Calculated properties

The reaction OH* + APTES → C9H22NO3Si* + H2O (APTES = (3-aminopropyl)triethoxysilane) on a-SiO2 slab with 4.1 surface OH per nm² (1.45 nm² cell, gas at 10 Pa) was studied in transition-state theory on HSE06-D3(BJ)//r2SCAN+rVV10 (remark: r2SCAN+rVV10 missed its lab check on sticking probabilities; a lower path may exist; one patch of a glass that a learned potential made; the slab has a lower form; with estimated vibrations), where its log k (base 10, k in s⁻¹) for the surface reaction from the adsorbed state at 250 °C equals -4.0.

Within transition-state theory on optB88-vdW//r2SCAN+rVV10, the reaction O-H* + MoCl5 → O-MoCl4* + HCl at a full inhibitor layer of aniline (bound by aniline + OH* → C6H6N* + H2O; 4.5 per nm²) on a-Al2O3 slab with 7.2 surface OH per nm² (1.11 nm² cell, gas at 10 Pa) (remark: not checked against measurements; from a constrained structure, not a true saddle; one patch of a glass that a learned potential made; the slab has a lower form; with estimated vibrations) is found to have a log k (base 10, k in s⁻¹) for the surface reaction from the adsorbed state at 400 °C of -21.8.

The reaction AcOH → OAc* + H* (by O-H scission, opening one of the surface's Si-N bonds; AcOH = acetic acid) on β-Si3N4(0001) surface with OH and NH densities of 6.0 and 6.0 nm⁻², respectively (1.50 nm² cell, gas at 10 Pa) was studied in transition-state theory on optB88-vdW//r2SCAN+rVV10 (remark: r2SCAN+rVV10 missed its lab check on sticking probabilities; a higher saddle may lie on the way; a lower path may exist; the slab has a lower form; with estimated vibrations), where its log k (base 10, k in s⁻¹) for the surface reaction from the adsorbed state at 250 °C equals -4.7.

The reaction O-H* + Hf(MeCp)2Me2 → O-Hf(MeCp)Me2* + MeCpH (Hf(MeCp)2Me2 = dimethylbis(methylcyclopentadienyl)hafnium) at a full inhibitor layer of butanethiol (bound by BuSH + OH* → C4H9S* + H2O; 3.3 per nm²), less one molecule per cell, on a-HfO2 slab with 6.7 surface OH per nm² (1.19 nm² cell, gas at 10 Pa) was studied in transition-state theory on HSE06-D3(BJ)//r2SCAN+rVV10 (remark: not checked against measurements; an unconfirmed saddle; one patch of a glass that a learned potential made; with estimated vibrations), where its log k (base 10, k in s⁻¹) for the surface reaction from the adsorbed state at 250 °C equals -0.4.